Formula	Symmetry	System	Theory	Wire-grid polarizer extinction ratio at 365 nm [dB]	Wire-grid transmittance T at λ = 365 nm [%]
Ti2GaSi3 (titanium gallium silicide)	Amm2	-	Meep, on r2SCAN	41.8	62
intermetallic ScTaRu2	Fm-3m	gap: HSE06, wavelength: 365, period: 100, width: 30, height: 200	Meep, on r2SCAN	62.1	52